{"compound": "cubic FeSi(110) deposited on cubic AlP(110)", "method": "r2SCAN+rVV10 with HSE06 band edges", "valence offset (film less substrate) [eV]": 1.19, "conduction offset (film less substrate) [eV]": 0.381}